Q: What does DFT (r2SCAN) give for a F–Sb defect pair (F_i–Sb_Si) in zinc-blende Si0.5Ge0.5 (an ordered alloy, charge 0, Cs symmetry, atom: the defect's F, with 1 Si as neighbours) (remark: the defect has a further local mode, which wasn't calculated)?
A: The single-atom (Einstein) wavenumber (stiffest axis, with all other atoms held) is 302 cm-1, the single-atom (Einstein) wavenumber (middle axis, with all other atoms held) is 254 cm-1 and the single-atom (Einstein) wavenumber (softest axis, with all other atoms held) is 237 cm-1.